intermetallic Y3Pd2PtIn3 (space group P-62m)
functional: r²SCAN
unscreened plasma energy of free electrons: 3.74 eV
least unscreened plasma energy over polarisations: 3.01 eV
lowest plasmon: 11.67 eV
sunlight absorbed by an opaque piece: 45 %
daylight through a 10 nm film: 27 %
width of hyperbolic range: 0.00 eV

tantalum (Ta) (space group P6_3/mmc)
functional: r²SCAN
plasma frequency: 2.67 eV
rms Fermi velocity: 3.31 ×10⁵ m/s
resistivity times mean free path: 27.5 ×10⁻¹⁶ Ω m²
lowest plasma frequency: 2.36 eV
highest plasma frequency: 2.82 eV
resistivity times mean free path along best axis: 25.0 ×10⁻¹⁶ Ω m²
observed: Ta (Im-3m): plasma energy 6.2 eV

rubidium indium actinium iodide (RbIn2AcI6) (space group R3)
functional: r2SCAN+rVV10
nearest neighbours (Ac–I): 3.25 Å
nearest neighbours (In–I): 3.42 Å
nearest neighbours (Rb–I): 3.56 Å

barium orthogermanate (Ba2GeO4) (space group P2_1/c)
functional: r²SCAN
electrons per atom (filled shells, Ba 5p): 5.9
band centre from the valence band top (filled shells, Ba 5p): -10.22 eV
electrons per atom (filled shells, Ge 4s): 0.5
band centre from the valence band top (filled shells, Ge 4s): -5.59 eV
electrons per atom (filled shells, Ge 4p): 1.0
band centre from the valence band top (filled shells, Ge 4p): -2.82 eV

barium iron iridium oxide (BaFeIrO6) (space group P312)
functional: r2SCAN+U
field gradient Vzz (Ba): -6.49 ×10²¹ V/m²
field gradient's asymmetry (Ba): 0.41
quadrupole coupling size (Ba): 37.0 MHz
highest NQR line (Ba): 19.0 MHz
field gradient Vzz (Fe): 4.56 ×10²¹ V/m²
field gradient's asymmetry (Fe): 0.31

intermetallic Pt3Cd (space group Cmmm)
functional: r²SCAN
interband ε2 (0.5 eV): 82
interband ε2 (0.75 eV): 53
interband ε2 (1 eV): 37
interband ε2 (1.25 eV): 26
interband ε2 (1.5 eV): 20
interband ε2 (2 eV): 18

KCmSe2 (space group R-3m)
functional: r2SCAN+rVV10
distance to the next valence band of its spin: 0.00 eV

C7H6S5 (space group P-1)
functional: r2SCAN+rVV10
hole mass (at 9° from b): 2.5 m_e
hole mass (at 27° from [101]): 4.3 m_e
hole mass (at 15° from [10−1]): 16 m_e